DFT results

Within PBEsol, from the optical spectrum, Hg2Mg7Ba (#123) (wavelength: 633, thickness: 10) is found to have a plasma frequency ωp of the free electrons of 5.72 eV. Within r2SCAN, from the optical spectrum, RaTaO3 (Pm-3m) is found to have a plasma frequency ωp of the free electrons of 4.76 eV. Within r2SCAN, from the optical spectrum, Be2LuCaB2 (#187) is found to have a plasma frequency ωp of the free electrons of 4.86 eV. Al2Pt2Sr (#129) was studied in r2SCAN, from the optical spectrum, where its plasma frequency ωp of the free electrons equals 4.93 eV. C15 MgZn2 (Fd-3m) (wavelength: 250, thickness: 10) was studied in PBEsol, from the optical spectrum, where its plasma frequency ωp of the free electrons equals 6.36 eV. Nb2Se (#129) was studied in r2SCAN, from the optical spectrum, where its plasma frequency ωp of the free electrons equals 2.91 eV. In3HgPd4 (#229) (wavelength: 800, thickness: 10) was studied in PBEsol, from the optical spectrum, where its plasma frequency ωp of the free electrons equals 7.13 eV. Zr5Rb2Se6S2 (#164) was studied in r2SCAN, from the optical spectrum, where its plasma frequency ωp of the free electrons equals 3.19 eV. Cu4Li6P5 (#82) (wavelength: 633, thickness: 10) was studied in PBEsol, from the optical spectrum, where its plasma frequency ωp of the free electrons equals 4.08 eV. Within r2SCAN+rVV10, from the optical spectrum, ZnC2 (#187) is found to have a plasma frequency ωp of the free electrons of 5.04 eV. Sc4NaSe5 (#71) was studied in r2SCAN+rVV10, from the optical spectrum, where its plasma frequency ωp of the free electrons equals 3.70 eV. Within r2SCAN, from the optical spectrum, jacutingaite-type Pd2HgSe3 is found to have a plasma frequency ωp of the free electrons of 1.98 eV. Pd2CaGe2 (#139) (wavelength: 633, thickness: 10) was studied in PBEsol, from the optical spectrum, where its plasma frequency ωp of the free electrons equals 5.40 eV. KLi3Au2 (P4/nmm) was studied in r2SCAN, from the optical spectrum, where its plasma frequency ωp of the free electrons equals 5.28 eV. Within r2SCAN+rVV10, from the optical spectrum, BaIn4 (I4/mmm) is found to have a plasma frequency ωp of the free electrons of 4.05 eV. Within r2SCAN, from the optical spectrum, Tl3Sr (#139) is found to have a plasma frequency ωp of the free electrons of 5.61 eV. Within r2SCAN, from the optical spectrum, Cd2PdNa (#225) is found to have a plasma frequency ωp of the free electrons of 7.52 eV. 1H-AlCaSi was studied in r2SCAN+rVV10, from the optical spectrum, where its plasma frequency ωp of the free electrons equals 4.37 eV. Within r2SCAN+rVV10, from the optical spectrum, RbCuAu2 (P6/mmm) is found to have a plasma frequency ωp of the free electrons of 6.16 eV. Within r2SCAN+rVV10, from the optical spectrum, Cu2PdSn (F-43m) is found to have a plasma frequency ωp of the free electrons of 8.18 eV. Within r2SCAN, from the optical spectrum, CaBe2Ge2-type Pd2SrSb2 is found to have a plasma frequency ωp of the free electrons of 4.07 eV. Within r2SCAN+rVV10, from the optical spectrum, Lu2Te (#166) is found to have a plasma frequency ωp of the free electrons of 3.32 eV. Ca3Mg3PdAl2 (P-62m) (wavelength: 532, thickness: 10) was studied in r2SCAN, from the optical spectrum, where its plasma frequency ωp of the free electrons equals 4.51 eV. Within r2SCAN, from the optical spectrum, InHg2Mg3 (#51) is found to have a plasma frequency ωp of the free electrons of 7.60 eV.